| Formula | Space group | Case | Theory | Remark | Result |
|---|---|---|---|---|---|
| PbZrO3 | Pbam | Mn on Zr's site, with the pure elements as reservoirs | HSE06 | a hybrid suits this metal reservoir poorly; not checked against measurements | defect formation energy at mid-gap 5.12 eV; most stable charge state with the Fermi level at midgap -1 e; formation energy at the VBM for charge state 0 5.89 eV; formation energy at the VBM for charge state -1 7.08 eV; formation energy at the VBM for charge state -2 9.05 eV |
| beta-Ga2O3 | C2/m | pair made of a substitutional Ca impurity at the Ga site and a Ga self-interstitial, charge +1, spin 1/2, on the Ga site with 6 O at a mean 2.00 Å, about C1 symmetry, nucleus: O with 3 Ga at 1.84 to 1.94 Å, 2.91 Å from the atom with the most spin | HSE06 | this charge is never the stable one | smallest-magnitude principal value of the ¹⁷O hyperfine tensor -76.0 MHz; intermediate-magnitude principal value of the ¹⁷O hyperfine tensor -76.1 MHz; principal component of A(¹⁷O) with the largest absolute value -117 MHz; core spin-polarisation contribution to A_iso(¹⁷O) 9.87 MHz |
| amorphous InGaZnO4 surface model (OH coverage = 6.9 nm⁻²) | - | band of the symmetric C-H stretch of CH3 bonded to Sn (3 modes per cell) at the reacting site before the step O-SnMe3* + H2O → O-SnMe2(OH)* + CH4 (earlier: SnMe4 binds at O-H and loses Me as CH4), 1.2 nm² cell | rev-vdW-DF2 | one small patch, and a learned potential made the glass | mean internuclear distance r of the bonds taking part in the stretch 1.100 Å |
| HfO2 | Pca21 | Sc on Hf's site, net spin 1 μB at charge 0 and 0 μB at charge -1 | DD-r2SCAN | the same atoms are lower as another defect | acceptor ionization energy (-/0) 1.17 eV; (-/0) thermodynamic transition level below the conduction band edge 5.70 eV |
| In-Ga-O in the amorphous phase (In:Ga at. ratio 1:5) | - | O atom (of those within 4 Å) whose 1s level changes most at an O vacancy holding one H (charge -1; with two electrons trapped on metals) | LAK ΔSCF on r2SCAN geometries | not checked against measurements; a learned potential made the glass; without the cell's charged background, about 0.2 eV higher per unit of positive charge; some sites may ionize in a larger cell; some sites aren't minima in HSE06; some sites include a lasting rearrangement of the glass; most sites are probably less stable than at charge +1 | mean O 1s core-level binding-energy shift over 29 sites (relative to the O mean in the defect-free film) -0.42 eV; O 1s chemical shift with respect to the average O 1s binding energy in the defect-free film, lowest of 29 sites -1.42 eV; shift in O 1s core-electron binding energy (ΔCEBE) from the O average of the film without defects, maximum of 29 sites 0.98 eV; site-averaged O 1s CLS in 3-fold gallium coordination (12 sites, site BE minus mean O BE in the defect-free film) -0.13 eV; ΔBE(O 1s) vs. the defect-free film's O mean, avg. of the 10 sites bonded to 1 In + 2 Ga -0.62 eV |
| adsorbed OH on the Si-terminated (110) surface of Mo3Si at a preadsorbed Si coverage of 17.7 atoms nm⁻² | - | 1.35 nm² cell | rev-vdW-DF2 | the search may have missed a lower arrangement of the layer | net charge of the adsorbed species by Bader analysis -0.83 e; adsorbate-induced work function change 0.05 eV; maximum harmonic vibrational wavenumber of the adsorbate 3461 cm-1 |
| atomic O adsorbed on Ru/Si-terminated CsCl-type RuSi(110) precovered with 14.4 Si per nm² | - | 0.97 nm² cell | RPBE//rev-vdW-DF2 | the same calculation in rev-vdW-DF2 missed its lab check on clean surfaces | ΔEf [H2O(g)/H2(g) reference] -1.04 eV; ΔΔE_ads vs. clean surface (positive = weaker binding) -1.30 eV |
| CuAu-I ordered InGaAs2 | - | substitutional Os impurity at the Ga site, In and Ga in alternate (001) planes (the real alloy is mostly random), charge +1 | r2SCAN | such values missed their lab check, which had only other elements; one k-point can split like atoms by about 0.3 eV | initial-state Ga 2p core-level binding energy shift relative to the pristine crystal for an atom 4.1 Å from the defect center 0.19 eV; initial-state Ga 2p core-level shift (CLS) in binding energy vs. pristine bulk, mean over 3 atoms 4.2 Å from the defect centre 0.18 eV; initial-state In 3d core-level shift (CLS) in binding energy vs. pristine bulk, mean over 8 atoms 4.2 Å from the defect centre 0.21 eV |
| S diffusion along the Σ7 (21-30)[0001] symmetric tilt grain boundary in hcp Ru | - | - | RPBE | the same calculation in r2SCAN missed its lab check; may depend on the cell's width | Q = E_f + Em along [4-510] (E_f = 0 if no defect must form) 3.10 eV; activation energy difference relative to bulk diffusion, along the easiest direction -1.64 eV; effective boundary activation energy with segregation, Qgb + E_seg, minus the bulk activation energy (lowest-Q direction) -3.88 eV |
| the gas-phase reaction Hf(CH3O)(MeCp)2(CH3) + cyclo[OSiH2OSiH2OSiH2] → Hf(OSiH2OSiH2OSiH2(cyclo[C(CH3)CHCHCHCH]))(CH3O)(MeCp)(CH3) | - | second reactant: a molecular model of a siloxane ring of three Si; surface modeled: silica | ωB97M-V//ωB97X-D3(BJ) | - | Eckart transmission coefficient for the highest-energy transition state at 100 °C 1; Eckart transmission coefficient for the highest-energy transition state at 200 °C 1; Eckart transmission coefficient for the highest-energy transition state at 300 °C 1; Eckart transmission coefficient for the highest-energy transition state at 400 °C 1 |
| amorphous In-Zn oxide (In:Zn = 1:5) | - | Zn atom (bonded to 4 O at 1.93 to 2.03 Å), defect-free, quenched sample 3 | r2SCAN | such values missed their lab check; a learned potential made the glass | ⁶⁷Zn quadrupole coupling C_Q (eQV_zz/h) 14.7 MHz; η (EFG) 0.51 |
| zinc oxide ZnO | - | N interstitial defect, charge 0, spin 1/2, about Cs symmetry | DD-PBE0 on HSE06 geometries | - | sum of N atomic spin populations 0.74 electrons; sum of O atomic spin populations 0.21 electrons; sum of Zn atomic spin populations 0.04 electrons |
| (101) surface of α-cristobalite SiO2 with a single-silanol density of 4.9 nm⁻² | - | etch step (*O)2GeF2 + HF(g) + H2O(g) → (*O)GeF3 + *OH + H2O(g) (HF breaking the Ge-O back bond, with H2O as the proton's relay; once the site has reacted with 1 HF; Ge in place of the reacting Si atom), 1.63 nm² cell | rev-vdW-DF2//r2SCAN+rVV10 | not checked against measurements | total adsorption energy of the two co-adsorbed reactants (negative for exothermic adsorption) -1.44 eV; ΔE (separated reactants → separated products) -0.30 eV; ΔE (separated reactants → adsorbed products) -0.90 eV; desorption energy E_des of the volatile product 0.60 eV |
| non-crystalline In–Ga–Zn oxide with [In]:[Ga]:[Zn] = 2:3:1 | - | In atom (bonded to 6 O; 3.69 Å from the defect) at interstitial H (charge -1; as a hydroxyl; nearest metals Zn at 2.2 Å, In at 2.4 Å, In at 2.6 Å, In at 2.8 Å and Ga at 3.3 Å) | HSE06 on r2SCAN geometries | such values missed their lab check, which had only other elements; a learned potential made the glass; metals trap two of the electrons, and in HSE06 such forms are almost never as stable as charge +1 | ¹¹⁵In nuclear quadrupole coupling constant (C_Q) -200 MHz |
| the reaction CH3CH(CH3)OH* → CH3C(CH3)OH* + H* on Mo(110) precovered with 1.7 PhEt per nm² | - | 1.75 nm² cell, PhEt: ethylbenzene | r2SCAN+rVV10//rev-vdW-DF2 | the same calculation in rev-vdW-DF2 missed its lab check on clean surfaces' barriers; the search may have missed a lower arrangement of the layer | activation energy (Ea) relative to the adsorbed reactant state 1.05 eV |
| SiH2I2* dissociation to SiHI2* and H* on the Ni/Si-terminated NiSi(111) surface at a preadsorbed Ni coverage of 7.8 nm⁻² | - | 1.16 nm² cell | RPBE//rev-vdW-DF2 | the path may rise further; only an estimate, as no saddle converged; further bonds break past the saddle; the top lies below the separated reactants or products | apparent activation energy relative to the gas-phase reactant -2.42 eV |
| SiO2 on Si0.75Ge0.25(001) strained to Si | - | Si atom (bonded to 3 Si at 2.35 to 2.55 Å and 1 Ge at 2.47 Å; 2.1 Å from the defect's centre; 7.8 Å into the Si0.75Ge0.25 from the interface) at a Si vacancy (charge -2; 8.9 Å into the Si0.75Ge0.25 from the interface) in a stack | HSE06 ΔSCF | atoms' shifts narrowly missed their lab check; one small model of the interface; the alloy is an ordered stand-in; the frozen core made Si's shifts 12% too large in test molecules | ΔEB(Si 2p) relative to the same atom in the defect-free system -0.86 eV |
| aluminum nitride AlN | - | pair made of a substitutional Be impurity at the Al site and a substitutional Ti impurity at the Al site, charge -1, spin 1/2, about Cs symmetry, nucleus: Al with 4 N at 1.85 to 1.90 Å, 3.22 Å from the atom with the most spin, mean of 2 alike | HSE06 | the sign means little, as η is near 1 | quadrupole coupling constant CQ(²⁷Al) -2.33 MHz; quadrupole asymmetry parameter 0.92 |
| H_Ti defect 3.1 Å beneath the Si/Ti-terminated (210) surface of TiSi | - | axes b < c < a, H sits at the side of the vacancy, whose formation is included | rev-vdW-DF2 | this method missed its lab check on pure metals | replacement energy of Ti by H, with ½ H2(g) as the H source and solid Ti as the Ti reservoir 3.01 eV; ΔE_seg (this site minus the equivalent site at 5.1 Å depth) -0.18 eV |
| NH3-aided aqueous reaction of water with the In2O3 model cluster In(OH)2(H2O)-OIn(OH)2(H2O) that breaks the In–O bond | - | 3 further explicit waters, etchant at 1 mol/L, hydrolysis | ωB97M-V/SMD//B3LYP-D4 | this method missed its lab check; includes the metal's uptake of water; the metal may hold too few waters; forms with a further bridge, which can be much lower, were left out | ΔGRC relative to isolated reactants (T = 25 °C) -52.4 kJ/mol; ΔGPC relative to isolated reactants (T = 25 °C) -17.5 kJ/mol |
| Mn_4 cluster adsorbed on Ag(111) | - | lowest form found, unreacted with the surface | PBEsol | the same calculation in r2SCAN+rVV10 missed its lab check | Eb/n relative to isolated adatoms (positive = attractive) 0.48 eV; E_(N−1) + E1 − EN (adsorbed clusters and isolated adatom) 0.80 eV; binding energy per atom relative to free atoms (positive = bound) 2.79 eV; dissociation energy into adsorbed 2-atom and 2-atom clusters 1.48 eV |
| GaSb (F-43m) with O on 3.12% of the Sb sites (5.5×10²⁰ cm⁻³) | - | periodic array of neutral dopants, at the undoped r2SCAN+rVV10 lattice, site symmetry 3m, no spin-orbit coupling | LAK on r2SCAN geometries | not checked against measurements; another form is close in energy, and other methods may prefer it; its carriers are neither clearly free nor bound | CBM-referenced L-valley energy of the dopant-free host 0.126 eV; Ec(0.81 ΓX) − E_CBM in the undoped host 0.455 eV |
| Al | Fm-3m | P–vacancy complex, vacancies in equilibrium, under 1 bar of P2, if no compound forms | PBEsol on rescaled r2SCAN geometries | not checked against measurements; beyond the dilute limit, so only a formal value | log₁₀ ceq (dissolved P atoms per host atom, T = 100 °C) 6.6; log₁₀ ceq (dissolved P atoms per host atom, T = 400 °C) 2.4; log₁₀ ceq (dissolved P atoms per host atom, T = 800 °C) 0.5 |
| wet-etch step in which aqueous HF2⁻ breaks the Nb-O bond of the Nb2O5 cluster model NbO(OH)2-ONbO(OH)2 | - | 3 further explicit waters, etchant at 1 mol/L, a path on which the metal first binds the new group | ωB97M-V/SMD//B3LYP-D4 | this method missed its lab check; includes the metal's uptake of water; the metal may hold too few waters; forms with a further bridge, which can be much lower, were left out | reactant complex (RC) electronic energy relative to infinitely separated reactants -117.0 kJ/mol; electronic energy of the first transition state (Nb–F bond formation with hydrogen transfer) with respect to the isolated reactants -112.6 kJ/mol; electronic energy at the second saddle point (forming Nb···F bond) with the separated reactants taken as zero -143.8 kJ/mol; electronic energy ΔE of the product complex referenced to the free reactants -162.1 kJ/mol |